First-principles data

GeBr$_{2}$F$_{10}$ [P2$_{1}$/c, #14] was studied in r2SCAN+rVV10 shifted to the HSE06 gap, where its static index of refraction (electronic only) equals 1.62, its electronic contribution to the dielectric constant equals 2.62, its refractive index at 589 nm equals 1.64, its long-wavelength birefringence equals 0.217, its birefringence at 589 nm equals 0.232 and its Abbe number (ν$_{d}$) equals 40.